Computed values

1. rutile SnO2 (space group P42/mnm), Co on Sn's site, charge -1, spin 2, about D2h symmetry, nucleus: Sn with 6 O at 2.06 to 2.07 Å, 5.86 Å from the atom with the most spin, mean of 4 alike: HSE06 (remark: the isotropic part lacks core polarization) tin-119 hyperfine tensor eigenvalue with the smallest absolute value 0.90 MHz, intermediate-magnitude principal value of the ¹¹⁹Sn hyperfine tensor 1.28 MHz, largest-magnitude principal value of the ¹¹⁹Sn hyperfine tensor 1.32 MHz